Simulation summary

crystal; case; method; remark; result
bare Co(0001) slab; "surface Co atom (bonded to 9 Co, and to 2 C and Ru of the adsorbate; 0.1 Å above the adsorbate-free surface's top heavy atom) beside intact adsorbed (benzene)(1,3-cyclohexadiene)ruthenium, adsorbed at a surface density of 1.19 × 10¹⁴ per cm²"; r2SCAN ΔSCF on r2SCAN+rVV10 geometries; "its lab check passed, but had no case like this; partly dissociated, with a bond stretched by over 18%; its calibration, in a metal, may not carry over; about the mean of a spin-split line"; EB(Co 2p3/2) (EF = 0, calibrated to one experimental line) 778.50 eV
bare Cu(111) slab; "Co atom (in C4CoO4; bonded to 4 C, and to 3 Cu of the surface; one of 2 alike) of reacted Co2(CO)8 (split into 2 × C4CoO4 (on Cu)), adsorbed at a surface density of 1.14 × 10¹⁴ per cm²"; r2SCAN ΔSCF on r2SCAN+rVV10 geometries; "its lab check passed, but had no case like this; its calibration, in a metal, may not carry over; other products may be lower; less sure for a transition metal in a compound"; EB(Co 2p3/2) (EF = 0, calibrated to one experimental line) 779.85 eV
hydroxylated α-Al2O3(0001), with 15.3 bridging OH per nm²; "Co atom (in C2CoO2; bonded to 2 C, and to 2 O of the surface) of the adsorbed product of the step O-H* + CoCp(CO)2 → O-Co(CO)2* + CpH, coverage 0.73 per nm²"; r2SCAN ΔSCF on r2SCAN+rVV10 geometries; "its lab check passed, but had no case like this; its calibration, in a metal, may not carry over; the product may have lower forms; less sure, as electrons probably drifted into a level that the hole pulls down; less sure for a transition metal in a compound"; Co 2p3/2 core ionization energy (relative to the vacuum level of the surface with no adsorbate, calibrated using one experimental peak) 784.90 eV